| formula | symmetry | functional | heat of formation [eV atom⁻¹] |
|---|---|---|---|
| monoclinic La8Co2S | C2/m | r2SCAN meta-GGA | -0.38 |
| cubic MnGa12 | Im-3m | r2SCAN meta-GGA | 0.01 |
| hexagonal Hf6PdAs2 | P-62m | r2SCAN meta-GGA | -0.73 |
| monoclinic Cs2Y2NpS6 | C2/m | r2SCAN+rVV10 | -2.10 |
| rhombohedral Cu4SbP10 | R3m | r2SCAN meta-GGA | -0.13 |
| orthorhombic ZrTi2O | Cmmm | r2SCAN meta-GGA | -1.56 |
| tetragonal CaRhGa6 | P4/mmm | r2SCAN meta-GGA | -0.47 |
| tetragonal Ti2FeNiPt2Al2 | P-4m2 | r2SCAN meta-GGA | -0.81 |
| Ba8Mg | I4/mmm | r2SCAN meta-GGA | 0.01 |
| tetragonal Sr2TiTaO6 | P4/mmm | r2SCAN+U | -3.38 |
| Fr2SnP2 | Ibam | r2SCAN+rVV10 | -0.48 |
| monoclinic FeCo | C2/m | r2SCAN meta-GGA | -0.15 |
| monoclinic C11H16BrN | P21 | r2SCAN+rVV10 | -0.11 |
| monoclinic Tl2AgRuCl6 | C2/m | r2SCAN+rVV10 | -0.97 |
| PuHfF7 | P21 | r2SCAN meta-GGA | -4.08 |
| tetragonal Ca2CuAl4Ge2 | I4/mmm | r2SCAN meta-GGA | -0.43 |
| orthorhombic NiScInTe3 | Cmcm | r2SCAN+rVV10 | -0.67 |
| SrCeAg2Br8 | P-1 | r2SCAN+rVV10 | -1.44 |
| EuRu4B4 | I41/acd | r2SCAN meta-GGA | -0.40 |
| triclinic Sr2InReN4 | P-1 | r2SCAN meta-GGA | -0.79 |
| Cs2MgFe(CN)6 | Fm-3m | r2SCAN meta-GGA | -0.41 |
| monoclinic Na2WTe4O12 | C2/c | r2SCAN meta-GGA | -1.54 |
| orthorhombic Nb4Zn | Fmmm | r2SCAN meta-GGA | -0.03 |
| RhPd15Cu4 | P4/mmm | r2SCAN meta-GGA | -0.03 |